[r2SCAN+rVV10 with independent particles and HSE06's gap, where absorption reaches 1 per μm] orthorhombic Ba4Ag4Si2Te9 (space group Pbam, No. 55) (remark: by direct transitions alone, 0.66 eV above the indirect gap): threshold energy hν for an absorption coefficient of 1 per micron = 1.63 eV
[r2SCAN+rVV10 with independent particles and HSE06's gap, where absorption reaches 1 per μm] orthorhombic Ti3GeO8 (space group Cmmm, No. 65), gap: HSE06, wavelength: 589, thickness: 500 (remark: 0.64 eV above the gap): threshold energy hν for an absorption coefficient of 1 per micron = 3.79 eV